Calculated properties

With r2SCAN meta-GGA, we obtain for La31Sc in Pm-3m, cubic a magnetic moment of 0.00 μB/atom.

With r2SCAN meta-GGA, we obtain for YZr4N in C2/c, monoclinic a magnetic moment of 0.00 μB/atom.

With r2SCAN+rVV10, we obtain for Hg2ZnSe3 in Cc, monoclinic a magnetic moment of 0.00 μB/atom.

With HSE06 hybrid DFT, we obtain for Bi2Sn3Te6 in R-3m, rhombohedral a magnetic moment of 0.00 μB/atom.

With DFT (PBEsol), we obtain for MAX-phase Mo2GaC a magnetic moment of 0.00 μB/atom.

Calculations on Zr3SnN in Cmcm, orthorhombic with r2SCAN meta-GGA yield a magnetic moment of 0.00 μB/atom.

Calculations on MnFe5Al6 in Cmmm, orthorhombic with r2SCAN meta-GGA yield a magnetic moment of 0.04 μB/atom.

With r2SCAN meta-GGA, we obtain for Zr2Zn2In in P4/mbm, tetragonal a magnetic moment of 0.00 μB/atom.

With r2SCAN+rVV10, we obtain for Li3MgAl2 in I41/amd, tetragonal a magnetic moment of 0.00 μB/atom.

With HSE06 hybrid DFT, we obtain for La4Ga6O15 in Ima2, orthorhombic a magnetic moment of 0.00 μB/atom.

With r2SCAN meta-GGA, we obtain for CsCl-type VFe a magnetic moment of 0.41 μB/atom. In experiments on VFe (Pm-3m), the saturation moment per atom is 0.49 μB (CuZn type, 0 K, ordered state).

Calculations on Hf2Bi in C2/m with r2SCAN meta-GGA yield a magnetic moment of 0.00 μB/atom.